Calculated properties

We ran LDA on ordered Mg0.5Cd0.25Zn0.25O (P3m1) (shear strain of +4.5% between the [1-100] and [0001] directions) and found that its calculated smallest direct gap is 0.840 eV.
When Ba2BiO6Sc (Cmmm) (in the ScPb2BiO6 lattice) is calculated with HSE, the calculated smallest direct gap is 0.683 eV.